Computed values

With DFT-r2SCAN, we obtain for Cu at the bcc Ta Σ5 (310)[001] symmetric tilt GB (Ta substitutional site, 3.3 Å off the boundary plane, 1 solute/1.04 nm²) (remark: this method missed its lab check) an E<sub>seg</sub> vs. substitutional solute in bulk Ta (E<sub>seg</sub> < 0: segregation favored) of -0.69 eV.

Calculations on Al on Ga's site with added H near the interface of amorphous Al2O3 on β-Ga2O3(-201) (β-Ga<sub>2</sub>O<sub>3</sub>, 0.5 Å from interface 1) with DFT-HSE06 (remark: one site in one model; not checked against measurements) yield a binding energy (positive if bound) relative to interstitial H 4.3 Å into the β-Ga2O3 (Fermi level at the VBM of β-Ga2O3) of 0.21 eV, a binding energy (positive if bound) relative to interstitial H 4.3 Å into the β-Ga2O3 (Fermi level at mid-gap of β-Ga2O3) of 0.21 eV and a binding energy (positive if bound) relative to interstitial H 4.3 Å into the β-Ga2O3 (Fermi level at the CBM of β-Ga2O3) of 0.21 eV.